DFT results

Crystal	Symmetry	Method	ρph(77 K) from Ziman's formula (r2SCAN, with any SOC correction) [μΩ-cm]
PdAuTl2	P-3m1	the Boltzmann equation for a metal (r²SCAN, scaled by Ziman's formula, with PBEsol's spin-orbit correction)	2.88
TaPd2	Immm	the Boltzmann equation for a metal (r²SCAN, scaled by Ziman's formula, with PBEsol's spin-orbit correction)	3.03
TaMo	Cmmm	the Boltzmann equation for a metal (r²SCAN, scaled by Ziman's formula, with PBEsol's spin-orbit correction)	1.01
Sc5SbSe4	Immm	the Boltzmann equation for a metal (r²SCAN, scaled by Ziman's formula, with PBEsol's spin-orbit correction)	10.96